Formula, System, Functional, Remark, Result
glassy Ga2O3, "O atom (bonded to 3 Ga at 1.82 to 1.93 Å) (the highest in coupling of 3 such), quenched sample no. 5, free of defects", DFT-r2SCAN, such values missed their lab check; a learned potential made the glass, ¹⁷O C_Q 6.17 MHz; asymmetry parameter of the nuclear quadrupole interaction 0.33
amorphous Ga-Zn-O with Ga:Zn = 5:1, "O atom (bonded to 3 Ga and 1 Zn at 1.87 to 2.06 Å), quenched sample no. 5, free of defects", HSE06 on r²SCAN geometries, such values missed their lab check; a learned potential made the glass, ¹⁷O C_Q -2.74 MHz
amorphous In-Ga-Zn-O (In:Ga:Zn = 1:4:1), "O atom (bonded to 1 In and 3 Ga at 1.95 to 2.30 Å), quenched sample no. 5, free of defects", HSE06 on r²SCAN geometries, such values missed their lab check; a learned potential made the glass, ¹⁷O C_Q 2.22 MHz
amorphous In-Ga oxide (In:Ga = 2:1), "O atom (bonded to 3 In and 1 Ga; 2.82 Å from the defect) at an O vacancy holding two H (charge +2; as one H on metal and a hydroxyl; the missing O was bonded to 1 In and 2 Ga; nearest metals Ga at 1.8 Å, Ga at 2.0 Å, In at 2.6 Å, In at 3.3 Å and In at 3.3 Å)", LAK on r²SCAN geometries, such values missed their lab check; a learned potential made the glass; includes a lasting rearrangement of the glass, ¹⁷O C_Q -1.52 MHz
amorphous In-Ga-Zn-O (In:Ga:Zn = 2:3:1), "O atom (bonded to 3 In and 1 Zn at 1.96 to 2.20 Å), quenched sample no. 7, free of defects", HSE06 on r²SCAN geometries, such values missed their lab check; a learned potential made the glass, ¹⁷O C_Q -2.65 MHz
amorphous InGaZnO4 (cooled at 3 K/ps), "O atom (bonded to 2 In, 1 Ga and 1 Zn at 1.97 to 2.12 Å), defect-free, quenched sample 6", HSE06 on r²SCAN geometries, such values missed their lab check; a learned potential made the glass, ¹⁷O C_Q -1.97 MHz
amorphous In-Zn oxide (In:Zn = 5:1), "O atom (bonded to 4 In at 2.22 to 2.62 Å), defect-free, quenched sample 7", HSE06 on r²SCAN geometries, "such values missed their lab check; a learned potential made the glass; the sign means little, as η is near 1", ¹⁷O C_Q -1.82 MHz
amorphous Ga-Zn-O with Ga:Zn = 1:5, "O atom (bonded to 4 Zn; 3.01 Å from the defect) at an O vacancy holding one H (charge +1; as H on metal; the missing O was bonded to 5 Zn; nearest metals Zn at 2.1 Å, Zn at 2.1 Å, Zn at 2.4 Å, Zn at 2.4 Å and Zn at 2.8 Å)", DFT-r2SCAN, such values missed their lab check; a learned potential made the glass, ¹⁷O C_Q -3.10 MHz; asymmetry parameter of the nuclear quadrupole interaction 0.28
amorphous In-Ga-Zn-O (In:Ga:Zn = 2:1:3), "O atom (bonded to 2 In and 2 Zn at 2.03 to 2.32 Å), quenched sample no. 6, free of defects", HSE06 on r²SCAN geometries, such values missed their lab check; a learned potential made the glass, ¹⁷O C_Q -2.71 MHz
amorphous In-Ga-Zn-O (In:Ga:Zn = 1:1:4), "O atom (bonded to 1 Ga and 3 Zn; to 2 Ga and 2 Zn without the defect; 2.33 Å from the defect) at an O vacancy (charge +2; the missing O was bonded to 4 Zn; nearest metals Zn at 1.9 Å, Zn at 2.0 Å, Zn at 2.2 Å, Zn at 2.5 Å and Zn at 3.4 Å)", LAK on r²SCAN geometries, such values missed their lab check; a learned potential made the glass; includes a lasting rearrangement of the glass, ¹⁷O C_Q -3.83 MHz
amorphous In-Zn-O with In:Zn = 2:1, "O atom (of a hydroxyl; neighbours Zn at 1.98 Å (which has 4 O), In at 2.09 Å (5 O), In at 2.52 Å (6 O); H at 0.977 Å; 0.98 Å from the defect) at interstitial H (charge -1; as a hydroxyl; nearest metals In at 2.4 Å, In at 2.5 Å, In at 2.6 Å, Zn at 2.6 Å and In at 2.9 Å)", HSE06 on r²SCAN geometries, "such values missed their lab check; a learned potential made the glass; the structure isn't a minimum in HSE06; it may ionize in a larger cell; metals trap two of the electrons, and in HSE06 such forms are almost never as stable as charge +1; includes a lasting rearrangement of the glass", ¹⁷O C_Q -4.79 MHz; asymmetry parameter of the nuclear quadrupole interaction 0.76
amorphous In-Ga-Zn oxide (In:Ga:Zn = 1:3:6), "O atom (bonded to 1 Ga and 3 Zn; 3.42 Å from the defect) at interstitial H (charge +1; as a hydroxyl; nearest metals Zn at 2.4 Å, Zn at 2.4 Å, Zn at 2.5 Å, Ga at 2.6 Å and Zn at 2.6 Å)", DFT-r2SCAN, "such values missed their lab check; a learned potential made the glass; the sign means little, as η is near 1", ¹⁷O C_Q 2.46 MHz; asymmetry parameter of the nuclear quadrupole interaction 0.93
amorphous In-Ga-Zn-O (In:Ga:Zn = 2:1:2), "O atom (bonded to 1 Ga and 3 Zn; 3.04 Å from the defect) at an O vacancy holding two H (charge 0; as two H on metals; the missing O was bonded to 1 In, 1 Ga and 1 Zn; nearest metals Ga at 1.7 Å, Zn at 2.1 Å, In at 2.2 Å, Zn at 3.4 Å and Ga at 3.5 Å)", HSE06 on r²SCAN geometries, such values missed their lab check; a learned potential made the glass, ¹⁷O C_Q 3.04 MHz
amorphous Ga-Zn oxide (Ga:Zn = 2:1), "O atom (bonded to 1 Ga and 2 Zn; 3.91 Å from the defect) at interstitial H (charge -1; as a hydroxyl; nearest metals Ga at 2.5 Å, Zn at 2.5 Å, Zn at 2.5 Å, Zn at 2.6 Å and Ga at 2.7 Å)", HSE06 on r²SCAN geometries, "such values missed their lab check; a learned potential made the glass; metals trap two of the electrons; includes a lasting rearrangement of the glass; the sign means little, as η is near 1", ¹⁷O C_Q 4.55 MHz
amorphous In-Zn-O with In:Zn = 1:1, "O atom (bonded to 2 In and 2 Zn; 3.30 Å from the defect) at an O vacancy (charge +2; the missing O was bonded to 4 In; nearest metals In at 2.6 Å, In at 2.7 Å, In at 2.7 Å, In at 2.8 Å and Zn at 3.4 Å)", DFT-r2SCAN, such values missed their lab check; a learned potential made the glass; includes a lasting rearrangement of the glass, ¹⁷O C_Q -4.08 MHz; asymmetry parameter of the nuclear quadrupole interaction 0.39
amorphous In-Ga-Zn-O (In:Ga:Zn = 3:1:1), "O atom (bonded to 2 In and 2 Zn; 3.79 Å from the defect) at an O vacancy holding one H (charge -1; as H on metal; the missing O was bonded to 2 In, 1 Ga and 1 Zn; nearest metals Zn at 2.0 Å, Ga at 2.1 Å, In at 2.3 Å, In at 2.5 Å and In at 3.2 Å)", DFT-r2SCAN, "such values missed their lab check; a learned potential made the glass; it may ionize in a larger cell; metals trap two of the electrons, and in HSE06 such forms are almost never as stable as charge +1", ¹⁷O C_Q 3.66 MHz; asymmetry parameter of the nuclear quadrupole interaction 0.24
amorphous Ga-Zn-O with Ga:Zn = 1:2, "O atom (bonded to 4 Zn at 1.92 to 2.16 Å), quenched sample no. 3, free of defects", HSE06 on r²SCAN geometries, such values missed their lab check; a learned potential made the glass, ¹⁷O C_Q -1.29 MHz
amorphous In-Ga-O with In:Ga = 1:2, "O atom (bonded to 3 Ga; 3.17 Å from the defect) at interstitial H (charge +1; as a hydroxyl; nearest metals Ga at 2.5 Å, Ga at 2.6 Å, Ga at 2.8 Å, Ga at 2.9 Å and In at 3.1 Å)", LAK on r²SCAN geometries, such values missed their lab check; a learned potential made the glass; includes a lasting rearrangement of the glass, ¹⁷O C_Q 5.65 MHz
amorphous In-Ga-O with In:Ga = 3:1, "O atom (bonded to 1 In and 2 Ga; 3.30 Å from the defect) at interstitial H (charge +1; as a hydroxyl; nearest metals Ga at 2.2 Å, In at 2.6 Å, In at 2.6 Å, In at 2.7 Å and In at 2.7 Å)", LAK on r²SCAN geometries, such values missed their lab check; a learned potential made the glass, ¹⁷O C_Q 5.13 MHz
amorphous In-Ga-Zn-O (In:Ga:Zn = 1:3:2), "O atom (bonded to 2 Ga and 1 Zn; 3.95 Å from the defect) at interstitial H (charge +1; as a hydroxyl; nearest metals Zn at 2.3 Å, In at 2.6 Å, Ga at 2.8 Å, Zn at 2.9 Å and Ga at 2.9 Å)", DFT-r2SCAN, such values missed their lab check; a learned potential made the glass; includes a lasting rearrangement of the glass, ¹⁷O C_Q -2.96 MHz; asymmetry parameter of the nuclear quadrupole interaction 0.55
amorphous In-Ga-Zn-O (In:Ga:Zn = 10:1:1), "O atom (bonded to 3 In at 2.11 to 2.27 Å), quenched sample no. 7, free of defects", DFT-r2SCAN, such values missed their lab check; a learned potential made the glass, ¹⁷O C_Q -3.14 MHz; asymmetry parameter of the nuclear quadrupole interaction 0.89
amorphous In-Zn-O with In:Zn = 1:3, "O atom (bonded to 1 In and 3 Zn; 3.73 Å from the defect) at an O vacancy with one H 3.4 Å away (charge -1; as H on metal; the missing O was bonded to 4 Zn; the metals nearest to the vacant site are In at 1.8 Å, Zn at 1.9 Å, Zn at 1.9 Å, Zn at 2.7 Å and Zn at 3.1 Å)", DFT-r2SCAN, "such values missed their lab check; a learned potential made the glass; it may ionize in a larger cell; metals trap two of the electrons, and in HSE06 such forms are almost never as stable as charge +1", ¹⁷O C_Q 2.52 MHz; asymmetry parameter of the nuclear quadrupole interaction 0.58
amorphous In-Ga-Zn oxide (In:Ga:Zn = 4:1:1), "O atom (bonded to 2 In and 1 Ga; 2.76 Å from the defect) at interstitial H (charge +1; as a hydroxyl; nearest metals In at 2.5 Å, Zn at 2.5 Å, In at 2.6 Å, In at 2.8 Å and In at 3.0 Å)", DFT-r2SCAN, such values missed their lab check; a learned potential made the glass, ¹⁷O C_Q 5.37 MHz; asymmetry parameter of the nuclear quadrupole interaction 0.44
amorphous In-Ga-Zn-O (In:Ga:Zn = 1:1:2), "O atom (bonded to 1 In, 1 Ga and 1 Zn; to 1 In, 1 Ga and 2 Zn without the defect; 1.73 Å from the defect) at an O vacancy (charge 0; the missing O was bonded to 1 In and 2 Zn; nearest metals Zn at 1.9 Å, Zn at 2.0 Å, Ga at 2.7 Å, In at 2.7 Å and Zn at 3.5 Å)", LAK on r²SCAN geometries, "such values missed their lab check; a learned potential made the glass; the sign means little, as η is near 1", ¹⁷O C_Q -3.01 MHz